formula	space group	system	functional	remark	result
gaseous AlH(NCO)	-	name: hydrido(isocyanato)aluminium	ωB97X-D3(BJ)	-	Al–H distance 1.595 Å; Al–N distance 1.785 Å; H–Al–N valence angle 115 degrees
amorphous 5:1:3 indium-gallium-zinc oxide	-	O atom (bonded to 2 In and 2 Zn at 1.92 to 2.21 Å), sample 1, generated by quenching, no defect introduced	r2SCAN with semicore states	such values missed their lab check; a learned potential made the glass	¹⁷O C_Q 1.16 MHz
the aqueous cleavage of the Si-O bond of Si(OH)F2-OH by H3PO4	-	3 further explicit waters, etchant at 1 mol/L, associative path	ωB97M-V/SMD//B3LYP-D4	this method missed its lab check	overall free-energy barrier ΔG‡ (25 °C, largest climb from the reactants or any earlier minimum) 34.5 kJ mol⁻¹; base-10 logarithm of the per-bond Eyring rate in s⁻¹ at 25 °C and an etchant concentration of 1 mol L⁻¹ 6.7; log10 of the bimolecular Eyring rate constant per bond (L mol⁻¹ s⁻¹, 25 °C, dilute limit) 6.7
m-HfO₂	-	substitutional selenium impurity at the oxygen site, on O bonded to 4 Hf at 2.20 Å on average, magnetization 0 μB per cell at charge +4 and 1 μB per cell at charge +3, not the lowest-energy form at charge +3	r2SCAN	it has rearranged away from the named sites; one charge is never the lowest (negative U); such values missed their lab check	reorganization energy in charge state +4, from the optimized geometry of charge state +3 1.92 eV; Huang–Rhys factor in charge state +4, starting from the geometry of charge state +3 48; effective vibrational energy ħΩ of the charge +4 state along the +4/+3 configuration coordinate 37 meV; reorganization energy in charge state +3, from the optimized geometry of charge state +4 1.92 eV; Huang–Rhys factor in charge state +3, starting from the geometry of charge state +4 68; effective vibrational energy ħΩ of the charge +3 state along the +4/+3 configuration coordinate 25 meV
orthorhombic NiSi	No. 62	MnP-type phase, lattice parameters b < a < c, shear deformation in the (100)[010] system with relaxation of the other stresses	r2SCAN	-	relative change in shear-plane spacing at 1.4% shear strain 0.0 %; relative change in shear-plane spacing at 3.5% shear strain 0.2 %; relative change in shear-plane spacing at 7% shear strain 0.8 %; relative change in shear-plane spacing at 10.5% shear strain 2.0 %; relative change in shear-plane spacing at 10.9% shear strain 2.2 %; relative change in shear-plane spacing at 11.4% shear strain 4.8 %
amorphous In-Ga-Zn oxide (In:Ga:Zn = 2:1:1)	-	O atom (bonded to 1 In, 1 Ga and 1 Zn; to 2 In and 1 Zn without the defect; 3.89 Å from the defect) at an O vacancy holding one H (charge -1; as H on metal; the missing O was bonded to 1 In, 1 Ga and 1 Zn; nearest metals Zn at 1.9 Å, In at 2.2 Å, Ga at 2.4 Å, Ga at 3.0 Å and Ga at 3.4 Å)	HSE06 on r2SCAN geometries	such values missed their lab check; a learned potential made the glass; metals trap two of the electrons, and in HSE06 such forms are almost never as stable as charge +1; includes a lasting rearrangement of the glass	¹⁷O C_Q 4.42 MHz
tetragonal Cu₂LaGe₂	No. 139	r2SCAN-optimized geometry	PBEsol	-	ρ₀λ product along a (constant mean free path approximation) 17.0 ×10⁻¹⁶ Ω m²; ρλ along the c axis at constant λ 13.0 ×10⁻¹⁶ Ω m²; ρ×λ figure of merit (constant mean free path, from the isotropic average of the conductivity tensor) 15.4 ×10⁻¹⁶ Ω m²
asymmetric 41.0° grain boundary (1 -11 7)/(3 -3 1) (Σ57) in fcc Rh	-	-	r2SCAN + Landauer transport	this method missed its lab check	resistance-area product 0.432 fΩ m²; mean reflection coefficient for electrons arriving from the (1 1̄1 7) grain 50.7 %; mean reflection coefficient for electrons arriving from the (3 3̄ 1) grain 49.3 %; Landauer–Büttiker conductance per unit area 1.157 ×10¹⁵ S/m²
clean (100) surface of TiN	-	MoOCl4 adsorbed on a full inhibitor layer of bis(dimethylamino)dimethylsilane (bound by SiMe2(NMe2)2 → SiC4H12N* + C2H6N*; 1.1 per nm²), less one molecule per cell,, lateral cell area: 1.78 nm²	r2SCAN+rVV10	not checked against measurements; its electronic state is in doubt	E_ads of the molecule (negative = bound) -6.59 eV
the reaction CCHCC* → CHC* + C2* on Ru(10-15)	-	-	rev-vdW-DF2	-	breaking C–C bond length in the transition state 1.90 Å; ν_imag of the transition state (magnitude, slab frozen) 532 1/cm; net Bader charge of the adsorbate at the transition state -1.44 e; E_ZPE(TS) − E_ZPE(IS) -0.07 eV
O_i in the W(110)-electrode/amorphous SiO₂/W(110)-electrode stack with 1.8 nm⁻² of excess O	-	distance to the outermost electrode plane 1.2 Å, interface 1, sheet density 8.8×10¹³ cm⁻²	HSE06	one site in one model; only its sign was checked against measurements	electron Schottky barrier shift (positive if the effective work function rises) 0.09 eV
non-crystalline In-Zn oxide of metal composition In:Zn = 1:2	-	random atom, defectless	r2SCAN ΔSCF	not checked against measurements; a learned potential made the glass	In 3d BE shift vs. the defect-free film's In mean (average of 4 sites) 0.01 eV; In 3d BE shift vs. the defect-free film's In mean (lowest of 4 sites) -0.20 eV; XPS binding-energy shift of In 3d from the indium average in the defect-free film (highest value among 4 sites) 0.22 eV; intersite spread in the chemical shift of the In 3d photoelectron binding energy (1σ, 4 sites) 0.20 eV; O 1s BE shift vs. the defect-free film's O mean (average of 16 sites) 0.04 eV; O 1s BE shift vs. the defect-free film's O mean (lowest of 16 sites) -0.41 eV
P21/c HfO₂ with 18.8% of the cations replaced by Al, charge-balanced by O vacancies at 4.69% site concentration	-	fully relaxed Hf₂₆Al₆O₆₁ supercell, one special quasi-random structure	HSE06	not checked against measurements	shortest cell edge in the pseudocubic setting 5.081 Å; intermediate-length cell edge in the pseudocubic setting 5.089 Å; long-axis lattice parameter of the pseudocubic cell 5.269 Å
the gas-phase dissociation GaCl2(SMe) → GaCl2 + SMe	-	-	PBE0-D3(BJ)//ωB97X-D3(BJ)	not checked against measurements	bond dissociation energy at 0 K 3.19 eV
gaseous AlH3(OH2)⁻	-	doublet, in loosely held pieces, anion of: aquatrihydridoaluminium	ωB97X-D3(BJ)	the ion is at best metastable	ZPVE 1.133 eV; lowest harmonic vibrational frequency 96 1/cm; maximum harmonic vibrational wavenumber 3789 1/cm
amorphous 1:3:2 indium-gallium-zinc oxide	-	O atom (neighbours Zn at 1.95 Å (which has 4 O), Zn at 2.04 Å (4 O), In at 2.10 Å (5 O), In at 2.14 Å (6 O)), melt-quench model no. 2, without defects, 1 eV smearing, energy calibration from the experimental ZnO peak position	LAK with a full core hole on r2SCAN geometries	not checked against measurements; a learned potential made the glass	maximum cross-section σ_max of the 1st of 4 O K-edge absorption peaks 0.93 Mb; O K-edge XANES peak height (absolute cross section, 2nd of 4 peaks) 0.86 Mb; σ_peak (O K-edge XAS, peak 3 of 4) 0.67 Mb; peak absorption cross section σ_peak at the oxygen K edge (4th peak out of 4) 0.39 Mb
GaN	-	interstitial cobalt, charge +1, spin 1, about C3v symmetry, nucleus: Ga with 4 N at 1.86 to 2.06 Å and 1 Co at 2.26 Å, 2.26 Å from the atom with the most spin, mean of 3 alike	DD-PBE0 on HSE06 geometries	-	⁶⁹Ga quadrupole coupling constant -47.6 MHz; Voronoi atomic spin population ρ -0.006 electrons
vacuum-separated ZrO₂ (001) slab containing 3 cation planes and constructed from the non-centrosymmetric orthorhombic structure (space group Pca2_1)	-	polar direction c, 27 Å² surface cell with 1 H⁺ attached to the negative face and 1 OH⁻ to the positive face	r2SCAN+rVV10	not checked against measurements; sensitive to the arrangement of H	E_vac at the face with positive polarisation charge referenced to E_vac at the face with negative polarisation charge -0.25 eV
gaseous TaF(NH2)	-	name: amidofluorotantalum	r2SCAN-D4//ωB97X-D3(BJ)	not checked against measurements; a ground state's spin is unsure	VIE 7.33 eV; AIE 7.13 eV; VEA 0.45 eV; adiabatic electron affinity (AEA) 0.50 eV; vertical detachment energy (VDE) of the anion 0.78 eV
zinc-blende AlP	-	vacant P lattice site, defects of charge +3 at 1×10²⁰ cm⁻³, 300 K, single-mode relaxation time approximation, no scattering by free electrons or holes	HSE06 (partly with r2SCAN force constants) + T-matrix and Boltzmann transport	the same calculation in r2SCAN missed its lab check on dopants that give free carriers; the defect's scattering is probably a little low; a lower structure may have been missed; this charge state may not be the stable one	50% accumulation frequency of the lattice thermal conductivity 2.0 THz; Λ_ph at 50% cumulative κ_ph 230 nm
amorphous Si3N4 with 4.3 NH2 and 4.3 NH per nm²	-	MoCl5 adsorbed on a full inhibitor layer of benzoic acid (bound by PhCOOH + NH2* → C7H5O2* + NH3; 4.3 per nm²), 1.16 nm² cell, gas at 10 Pa	transition-state theory on r2SCAN+rVV10	not checked against measurements; one patch of a glass that a learned potential made; the slab has a lower form; with estimated vibrations	common logarithm of the fraction of sites occupied by the intact molecule at equilibrium at 400 °C, disregarding reactions -8.6
InEt3 adsorbed on hydroxylated α-Al2O3(0001), with 15.3 bridging OH per nm²	-	intact molecule, surface coverage 0.73 nm^-2	ωB97M-V//r2SCAN+rVV10	not checked against measurements	adsorption energy E_ads (negative = exothermic) -1.48 eV
intermediate in the aqueous oxidation of the Si-Ge bond of Si(OSiH3)2(GeH3)-GeH3 (a cluster model of SiGe under its native oxide) by HO2⁻	-	3 further explicit waters, etchant at 1 mol/L, multistep oxidation; at this point: adduct	B3LYP-D4/C-PCM	-	d(Si–Ge) for the bond to the leaving group 2.411 Å
silicon dangling bond with three carbon back bonds near the interface between SiO₂ and the polar surfaces of 4H-SiC	-	0.8 Å into the 4H-SiC from interface 1, the Si face, (0001), of 4H-SiC against SiO2, total charge 0, reaction: Si• + NH3 → Si-NH2 + H	RPBE + transition-state theory with a kT/h prefactor	one path at one site in one model; an end point may not be fully relaxed; more than one step, with one saddle converged; not checked against measurements	log10 of the ZPE-corrected reverse rate constant in s⁻¹ at 125 °C 9.2; log10 of the ZPE-corrected reverse rate constant in s⁻¹ at 400 °C 10.9